Computed values

HISS gives a Fe-on-Co substitution (Fe_Co) in Ti2MnRh2CoAl2 [P-4m2, #115] (1-in-4 replacement) (remark: doubtful: the average over energy may be far from the value at the Fermi level itself, and can even change the other way) a density of states within about 0.4 eV of the Fermi energy of 0.323 states/eV per atom.
hybrid DFT (HSE06) predicts that Cs substituting for Ba in Ba2Zn6Sn3 [P31m] (1 in 6) has a density of states within about 0.4 eV of the Fermi energy of 0.208 states/eV per atom.
WC gives the (11-20) surface of Ca2NiCu [R3m, #160] (4.0 Å thick layer) an electron work function of 2.7 eV.
hybrid DFT (HSE06) gives PdSnF6 [R-3m] a volume per atom of 13 Å^3/atom.